First-principles data

[PBE0-D3(BJ)/SMD//B3LYP-D4] formation of GeHF₂(GeH₃) and GeH₄ from HF and GeHF(GeH₃)₂ in aqueous solution, un-ionized molecules at 1 M in pure water, without explicit solvation (remark: checked against only a few measurements; the continuum hydrates HF too weakly): ΔG_rxn at 25 °C = -28.5 kJ mol⁻¹
[ωB97M-V/C-PCM//B3LYP-D4] formation of SiF(OSiH₃)₃ and GeH₄ from HF and Si(GeH₃)(OSiH₃)₃ in aqueous solution, un-ionized molecules at 1 M in pure water, without explicit solvation (remark: checked against only a few measurements): ΔG_rxn at 25 °C = -144.8 kJ mol⁻¹
[LC-ωPBE-D3(BJ)/SMD//B3LYP-D4] formation of CH₃COOH and Si(OH)₂(AsH₂)(SiH₃) from CH₃C(O)OOH and SiH(OH)(AsH₂)(SiH₃) in aqueous solution, un-ionized molecules at 1 M in pure water, without explicit solvation (remark: checked against only a few measurements): ΔG_rxn at 25 °C = -441.0 kJ mol⁻¹
[LC-ωPBE-D3(BJ)/SMD//B3LYP-D4] the aqueous reaction CH3C(O)OOH + Si(GeH3)(SiH3)2(SiH2OH) → CH3COOH + Si(GeH3)(SiH3)2(OSiH2OH), undissociated molecules at 1 mol/L in pure water, no explicit solvent (remark: checked against only a few measurements): ΔG_rxn at 25 °C = -491.4 kJ mol⁻¹